Simulation summary

With binary-encounter-Bethe (BEB) theory on Hartree-Fock orbitals with an ωB97M-V threshold, we obtain for gaseous nBu (name: butyl radical) (remark: not checked against measurements) an E(σ$_{max}$) for electron-impact ionization of 74 eV.
With binary-encounter-Bethe (BEB) theory on Hartree-Fock orbitals with an ωB97M-V threshold, we obtain for gaseous MeN=CH2 (name: N-methylmethanimine) (remark: not checked against measurements) an E(σ$_{max}$) for electron-impact ionization of 78 eV.
Calculations on gaseous SiCl3 (name: silicon trichloride) with binary-encounter-Bethe (BEB) theory on Hartree-Fock orbitals with an ωB97M-V threshold (remark: not checked against measurements) yield an E(σ$_{max}$) for electron-impact ionization of 70 eV.
Calculations on gaseous CH2ClCH2Cl (name: 1,2-dichloroethane) with binary-encounter-Bethe (BEB) theory on Hartree-Fock orbitals with an ωB97M-V threshold (remark: not checked against measurements) yield an E(σ$_{max}$) for electron-impact ionization of 74 eV.